Within rev-vdW-DF2, La₂NBi (P4/nmm, #129) is found to have a formation energy from the elements of -1.31 eV/atom.
Within vdW-DF-C09, PtRhScMg (F4̄3m, #216) is found to have a formation energy from the elements of -0.97 eV/atom.